Computed values

Sn at the Σ3 (111)[1-10] symmetric tilt grain boundary in bcc Mo, most stable site, one solute atom per 0.69 nm² / r2SCAN meta-GGA / shortest Sn-Mo distance from the solute: 2.85 Å / Bader partial charge of the Sn impurity atom: -0.19 e / Voronoi cell volume of the Sn solute: 19.0 Å^3